First-principles data

HSE06 with spin-orbit coupling gives AgIn3Sb2Te2 [P-4m2, tetragonal] a band gap by HSE06 with spin-orbit coupling of 0.38 eV and an inversion energy by HSE06 (negative if inverted) of 0.44 eV.

HSE06 with spin-orbit coupling gives ordered Hg0.5Cd0.5Te0.5Se0.5 [R3m, rhombohedral] a band gap by HSE06 with spin-orbit coupling of 0.10 eV and an inversion energy by HSE06 (negative if inverted) of 0.10 eV.